First-principles data

SrAg6P2 [P4/mmm, No. 123] by r²SCAN => average Sr Bader charge 1.43 e, average Ag Bader charge 0.01 e, average P Bader charge -0.74 e
Cu3Te2S2 [C2/m, No. 12] by r²SCAN => average Cu Bader charge 0.50 e, average Te Bader charge 0.04 e, average S Bader charge -0.79 e
C13H17Cl2N5O2Pt [P-1, No. 2] by r2SCAN+rVV10 => average Pt Bader charge 0.83 e, average C Bader charge 0.29 e, average O Bader charge -1.19 e, average N Bader charge -0.87 e, average H Bader charge 0.20 e, average Cl Bader charge -0.66 e
Pd8InTe2 [C2/m, No. 12] by r²SCAN => average Pd Bader charge -0.18 e, average In Bader charge 0.84 e, average Te Bader charge 0.29 e
V13Ga3 [Amm2, No. 38] by r²SCAN => average V Bader charge 0.24 e, average Ga Bader charge -1.06 e
IrPt3Zn4 [P4/mmm, No. 123] by r²SCAN => average Ir Bader charge -0.65 e, average Pt Bader charge -0.65 e, average Zn Bader charge 0.65 e
Ca2MgUS6 [P2_1/c, No. 14] by r²SCAN => average Ca Bader charge 1.55 e, average Mg Bader charge 1.70 e, average U Bader charge 2.19 e, average S Bader charge -1.17 e
Fe2NiAl [Immm] by r²SCAN => average Fe Bader charge -0.19 e, average Ni Bader charge -1.23 e, average Al Bader charge 1.61 e
Co5FeS8 [F-43m, No. 216] by r²SCAN => average Co Bader charge 0.82 e, average Fe Bader charge 1.02 e, average S Bader charge -0.64 e
Ga4SnTe7 [Pc, No. 7] by r2SCAN+rVV10 => average Ga Bader charge 0.68 e, average Sn Bader charge 0.70 e, average Te Bader charge -0.49 e
Mg3Ag2Al4 [C2/m, No. 12] by r²SCAN => average Mg Bader charge 1.50 e, average Ag Bader charge -1.73 e, average Al Bader charge -0.26 e
Zr3Ti2Rh3 [Immm, No. 71] by r²SCAN => average Zr Bader charge 1.29 e, average Ti Bader charge 0.71 e, average Rh Bader charge -1.76 e
TeO3 (tellurium trioxide) [Pnna, No. 52] by r²SCAN => average Te Bader charge 3.44 e, average O Bader charge -1.15 e
C26H26F6N8O6Si [P-1, No. 2] by r2SCAN+rVV10 => average Si Bader charge 3.41 e, average C Bader charge 0.32 e, average O Bader charge -0.77 e, average N Bader charge -0.91 e, average H Bader charge 0.21 e, average F Bader charge -0.87 e
LuPuO4 [P4/mmm, No. 123] by r2SCAN+U => average Lu Bader charge 2.25 e, average Pu Bader charge 2.64 e, average O Bader charge -1.22 e
Rb3GaCl6 [Cmc2_1, No. 36] by r2SCAN+rVV10 => average Rb Bader charge 0.87 e, average Ga Bader charge 1.64 e, average Cl Bader charge -0.71 e
Rb3Np2PuTe6 [P-31m, No. 162] by r2SCAN+rVV10 => average Rb Bader charge 0.78 e, average Np Bader charge 1.68 e, average Pu Bader charge 1.61 e, average Te Bader charge -1.22 e
YRhIn4Ga [P4/mmm, No. 123] by r²SCAN => average Y Bader charge 1.49 e, average Rh Bader charge -1.00 e, average In Bader charge 0.04 e, average Ga Bader charge -0.64 e
Pb3O2(TeO3) [Cmc2_1, No. 36] by r2SCAN+rVV10 => average Pb Bader charge 1.31 e, average Te Bader charge 2.21 e, average O Bader charge -1.23 e
Ba5Al5P [P-6m2, No. 187] by r²SCAN => average Ba Bader charge 1.07 e, average Al Bader charge -0.68 e, average P Bader charge -1.95 e
La3YIn [Cmcm, No. 63] by r²SCAN => average La Bader charge 0.35 e, average Y Bader charge 0.75 e, average In Bader charge -1.80 e
ZrRhIr2 [P4/mmm, No. 123] by r²SCAN => average Zr Bader charge 1.83 e, average Rh Bader charge -0.39 e, average Ir Bader charge -0.72 e
NbWIrPt [Pmmm] by r²SCAN => average Nb Bader charge 1.33 e, average W Bader charge 0.70 e, average Ir Bader charge -0.96 e, average Pt Bader charge -1.07 e
K3Bi3UTe8 [R-3m] by r2SCAN+rVV10 => average K Bader charge 0.80 e, average Bi Bader charge 0.90 e, average U Bader charge 1.80 e, average Te Bader charge -0.86 e
Rb3ThF7 [Cm] by r²SCAN => average Rb Bader charge 0.91 e, average Th Bader charge 2.98 e, average F Bader charge -0.82 e
C15H12S8 [P2_1/c, No. 14] by r2SCAN+rVV10 => average C Bader charge -0.21 e, average H Bader charge 0.04 e, average S Bader charge 0.33 e
Tl4Y3ScS8 [R-3m] by r2SCAN+rVV10 => average Tl Bader charge 0.62 e, average Y Bader charge 2.01 e, average Sc Bader charge 1.89 e, average S Bader charge -1.30 e
BaYSi2 [Cmcm, No. 63] by r²SCAN => average Ba Bader charge 1.00 e, average Y Bader charge 1.37 e, average Si Bader charge -1.19 e
Li2InRhO4 [P2/m, No. 10] by r²SCAN => average Li Bader charge 0.91 e, average In Bader charge 1.89 e, average Rh Bader charge 1.26 e, average O Bader charge -1.24 e
MgHfZr2C [P4/mmm, No. 123] by r²SCAN => average Mg Bader charge 1.42 e, average Hf Bader charge 0.19 e, average Zr Bader charge 0.58 e, average C Bader charge -2.78 e
Hf4TiZn3 [P4/mmm] by r²SCAN => average Hf Bader charge 0.71 e, average Ti Bader charge 0.45 e, average Zn Bader charge -1.10 e
MgRhAuZn [Pmmm, No. 47] by r²SCAN => average Mg Bader charge 1.62 e, average Rh Bader charge -0.84 e, average Au Bader charge -1.09 e, average Zn Bader charge 0.32 e